Task: estimate the BLYP result for Zn5CdTe5Se (space group Cm) (remark: doubtful: it includes the strain energy of another functional's geometry).
Answer: energy of mixing ΔE_mix (reference states: Cd6Te5Se and Zn6Te5Se, both in space group Cm) 10.77 meV per atom